Calculated properties

PBE predicts that CsSnClI2 (Pmmm) has a ρ_calc of 4.082 g/cm3, a mean nearest-neighbour (NN) spacing of 3.235 Å, a length of lattice vector a of 4.664 Å, a unit-cell parameter b of 5.540 Å, a c lattice constant of 8.516 Å and a ⟨d⟩ from the Sn site to its 2 NNs of 2.770 Å. SevenNet-0 (machine-learned potential) predicts that CuZnO2 (P3m1) has a c44 of 20.50 GPa, a Poisson's ratio ν_H in the Hill approximation of 0.408, a v_L (polycrystal) of 5.338 km s⁻¹, a polycrystalline shear wave velocity of 2.102 km s⁻¹ and a θ_D from elastic constants of 309.6 K. PBEsol gives ZrSn3S8 (R-3m) (remark: doubtful: it includes the strain energy of another functional's geometry) an E_f of -0.65 eV atom⁻¹. SevenNet-0 (machine-learned potential) predicts that LiAuF6 (R-3) ((0001) biaxial strain, ε = +0.8%) has a lowest q = 0 optical phonon frequency ν_opt (minus sign if imaginary) of 86.85 1/cm.